Relaxed structures from a DFT study of CoCp(CO)2 adsorbed on hydroxylated α-Al2O3(0001), with 15.3 bridging OH per nm²

They can include metastable forms and reference structures, such as a clean host or a free molecule. Learned potentials proposed many of the starting structures, and made any amorphous part.

A slab (Al49C7CoH26O86), relaxed in r2SCAN+rVV10 with the first 35 atoms held:
169
Lattice="12.5758 0 0 -6.2879 10.891 0 0 0 28" pbc="T T F"
Al 0.001 0 5
Al 8.085 1.556 5
Al 3.594 3.112 5
Al -0.897 4.668 5
Al 7.187 6.224 5
Al 2.696 7.78 5
Al -1.796 9.335 5
O 11.002 0.59 5.137
O 1.299 1.069 5.137
O 3.871 1.453 5.137
O 6.511 2.146 5.137
O 9.383 2.625 5.137
O -0.621 3.009 5.137
O 2.019 3.702 5.137
O 4.892 4.181 5.137
O 7.464 4.565 5.137
O -2.472 5.258 5.137
O 0.401 5.737 5.137
O 2.972 6.121 5.137
O 5.612 6.814 5.137
O -4.091 7.293 5.137
O -1.519 7.677 5.137
O 1.121 8.369 5.137
O 3.994 8.848 5.137
O 6.565 9.233 5.137
O -3.37 9.925 5.137
O -0.498 10.404 5.137
O 2.074 10.789 5.137
Al 5.391 1.038 6.002
Al 0.899 2.594 6.002
Al 8.984 4.149 6.002
Al 4.492 5.705 6.002
Al 0.001 7.261 6.002
Al -4.49 8.817 6.002
Al 3.594 10.373 6.002
Al 2.696 0.519 6.281
Al 10.78 2.075 6.28
Al 6.289 3.631 6.281
Al 1.797 5.187 6.281
Al -2.695 6.743 6.28
Al 5.39 8.298 6.282
Al 0.899 9.854 6.281
O 4.275 0.065 7.282
O 6.789 0.558 7.279
O 9.598 0.932 7.28
O -0.216 1.62 7.281
O 2.297 2.115 7.28
O 5.106 2.489 7.279
O 7.868 3.176 7.28
O 10.382 3.67 7.275
O 0.616 4.044 7.278
O 3.376 4.732 7.282
O 5.889 5.226 7.278
O 8.698 5.6 7.278
O -1.115 6.289 7.277
O 1.4 6.782 7.277
O 4.207 7.156 7.28
O 6.969 7.845 7.282
O -3.094 8.338 7.278
O -0.284 8.712 7.279
O 2.479 9.401 7.28
O 4.992 9.894 7.279
O -4.775 10.268 7.279
Al -0.898 4.668 8.144
Al 8.086 1.554 8.151
Al 3.595 3.11 8.151
Al 7.186 6.221 8.153
Al 2.695 7.777 8.151
Al -1.796 9.332 8.154
Al -6.286 10.889 8.151
Al 5.388 1.035 8.612
Al 0.896 2.595 8.61
Al 8.978 4.15 8.61
Al 4.488 5.706 8.613
Al -0.003 7.263 8.611
Al -4.493 8.816 8.612
Al 3.591 10.372 8.612
O 8.361 0.12 9.466
O 11.185 0.477 9.472
O 1.113 0.966 9.469
O 3.869 1.677 9.464
O 6.694 2.032 9.467
O 9.196 2.52 9.465
O -0.625 3.229 9.459
O 2.2 3.588 9.477
O 4.704 4.075 9.469
O 7.458 4.786 9.46
O -2.288 5.146 9.459
O 0.213 5.633 9.458
O 2.971 6.341 9.467
O 5.795 6.7 9.471
O 8.296 7.186 9.466
O -1.525 7.898 9.46
O 1.308 8.257 9.464
O 3.809 8.743 9.467
O 6.564 9.457 9.464
O -3.187 9.812 9.469
O -0.685 10.296 9.469
Al 2.699 0.516 10.383
Al 10.777 2.074 10.384
Al 6.291 3.628 10.385
Al 1.792 5.185 10.393
Al -2.697 6.741 10.387
Al 5.393 8.296 10.387
Al 0.899 9.85 10.391
Al 12.556 0.02 10.723
Al 8.061 1.572 10.723
Al 3.574 3.13 10.722
Al -0.924 4.689 10.706
Al 7.165 6.242 10.728
Al 2.675 7.799 10.721
Al -1.816 9.351 10.73
O 6.933 0.443 11.605
H 4.831 0.59 11.648
O 9.605 1.102 11.573
O -0.413 1.55 11.627
O 2.456 1.998 11.624
H 0.336 2.172 11.607
O 5.115 2.654 11.567
O 7.663 3.094 11.627
O -2.046 3.557 11.603
H 8.416 3.709 11.645
O 0.609 4.224 11.568
O 3.175 4.652 11.637
O 6.043 5.107 11.615
O 8.71 5.762 11.553
O -1.322 6.209 11.62
O 1.546 6.668 11.604
H -0.571 6.827 11.631
O 4.215 7.323 11.572
O 6.764 7.766 11.629
O -2.949 8.223 11.606
H 7.525 8.37 11.649
O -0.272 8.872 11.555
O 2.272 9.318 11.629
O 5.147 9.78 11.617
O -4.766 10.438 11.567
O -2.219 10.877 11.628
H 3.928 5.269 11.652
H 3.022 9.936 11.658
H 7.297 0.15 12.444
H 2.884 1.675 12.421
H -1.639 3.294 12.432
H 6.446 4.821 12.438
H 1.918 6.386 12.443
H -2.589 7.934 12.448
H 5.559 9.481 12.432
H 9.748 1.394 12.473
H 5.298 2.901 12.473
H 0.657 4.55 12.473
H 8.913 5.898 12.478
H 4.374 7.599 12.474
H -0.063 9.001 12.48
H -4.585 10.681 12.474
H 2.357 3.848 13.644
H 0.233 2.209 13.8
O -2.783 5.072 14.44
C 1.736 3.683 14.517
O 0.349 7.6 14.464
C 0.62 2.829 14.598
C -1.656 4.942 14.638
C 0.237 6.47 14.659
Co 0.018 4.801 14.983
C 1.857 4.353 15.785
C 0.057 2.963 15.918
H 2.604 5.093 16.028
H -0.822 2.45 16.277
C 0.846 3.874 16.663
H 0.685 4.18 17.684
